Simulation summary

- the aqueous cleavage of the B-O bond of B(OH)2-OB(OH)2 (a cluster model of B2O3) by water (helped by H3PO4), 3 further explicit waters, etchant at 1 mol/L, associative path: ωB97M-V/SMD//B3LYP-D4 (remark: this method missed its lab check) Gibbs free energy of activation ΔG‡ at 25 °C for the greatest climb from the reactants or any previously reached minimum 44.1 kJ mol⁻¹, log10 of the reaction rate per bond in 1/s from the Eyring equation at 25 °C with 1 M etchant 5.1, common logarithm of the per-bond second-order rate constant k2 in L mol⁻¹ s⁻¹ (Eyring theory, 25 °C, infinite dilution) 5.1